r2SCAN run on zinc-blende gallium bismuthide, -1.6% uniaxial strain parallel to [001] finished: cell volume per atom = 31.9 A^3/atom
PBEsol run on HgCdSeTe [No. 160], +0.5% uniaxial strain parallel to [0001] finished: lattice constant a = 4.465 Å, lattice constant c = 21.95 Å, mass density = 6.830 g/cc, mean NN distance = 2.689 Å, shortest bond length from Se to its first coordination sphere = 2.634 Å, longest Se–neighbour distance in the first coordination sphere = 2.707 Å
TPSS run on L11 NiCu [R-3m], -2.4% uniaxial strain along [1-100] (remark: doubtful) finished: N(E) within ~0.2 eV of E_F = 0.777 states/eV per atom
PBE run on SnGeSi₂O₈ [No. 5] finished: formation energy from the elements = -2.06 eV/atom